Simulation summary

ωB97X-D3(BJ) gives the TS of the protolysis Ti(CH3)Cl3(g) + CH3CH(CH3)OH(g) → Ti(CH3CH(CH3)O)Cl3(g) + CH4(g) (singlet path) a r_Ti–C (breaking bond) of 2.29 Å, a Mayer bond order for the Ti-C bond being cleaved of 0.75, a r_H–O (breaking bond) of 1.19 Å, a Mayer bond order for the H-O bond being cleaved of 0.43, a d(Ti–O) of the forming bond of 1.96 Å and a Mayer bond order of the incipient Ti···O bond of 0.61.